With DFT-r2SCAN, we obtain for Be-doped InP (F-43m, 6.25% of In sites substituted, 1.2×10²¹ cm⁻³) (periodically repeated neutral dopants, r2SCAN+rVV10 lattice constants of the pristine host, site symmetry -43m) (remark: not checked against measurements) an average first-shell distance around beryllium of 2.267 angstrom, a distance of Be from the ideal lattice position of 0.00 angstrom and a ⟨dNN⟩ of the replaced atom in the pure host of 2.549 angstrom.